formula & space group & system & method & computed minimum direct band gap [eV] & experimental value \\
\hline
tetragonal AlP & P4$_{2}$/mnm & biaxially strained by +1% in the (100) plane & HSE & 2.442 & unstrained AlP (F-43m): smallest direct gap = 3.6 eV (298 K) \\
ZrTi2S5Se & Cm & on the lattice of ZrSn2S5Se & HSE & 1.275 & - \\
trigonal CaSn$_{2}$Te$_{3}$ & P$\bar{3}$m1 & - & r²SCAN & 0.813 & - \\
cubic ordered CsCl$_{0.25}$Br$_{0.75}$ & Pm$\bar{3}$m & - & HSE & 5.546 & - \\
In3AlSb4 & Pmm2 & - & r²SCAN & 0.468 & - \\
orthorhombic ZnPb$_{4}$SSe$_{4}$ & Imm2 & - & HISS & 1.281 & - \\
trigonal Sr$_{2}$SCl$_{2}$ & P$\bar{3}$m1 & - & PBE0 & 5.981 & - \\
trigonal LaHfSbO$_{6}$ & P312 & - & HSE & 5.223 & - \\
orthorhombic ordered Mg$_{0.5}$Cd$_{0.25}$Zn$_{0.25}$Te & Pmm2 & +2.25% shear deformation between [010] and [100] & HSE & 2.354 & - \\
C40 CrSi$_{2}$ & P6$_{2}$22 & - & GW (G0W0 from HSE06) & 1.073 & smallest direct gap = 0.67 eV (optical absorption) \\
trigonal ordered In$_{0.25}$Al$_{0.75}$Sb$_{0.25}$As$_{0.75}$ & P3m1 & - & GW (G0W0 from HSE06) & 1.433 & - \\
orthorhombic ordered AlP$_{0.4}$As$_{0.4}$Sb$_{0.2}$ & Imm2 & - & r²SCAN & 1.348 & - \\
AuInTe2 & P1 & -0.8% biaxial strain in the (001) plane & DSH & 1.727 & - \\
trigonal ordered Rb$_{0.5}$K$_{2.5}$P & P3m1 & biaxially strained by +1.5% in the (0001) plane & Hartree-Fock & 5.088 & - \\
monoclinic In$_{2}$SSe$_{2}$ & Cc & - & LDA & 0.719 & - \\
trigonal Zn$_{6}$SSe$_{2}$Te$_{3}$ & P3m1 & - & HSE & 1.438 & - \\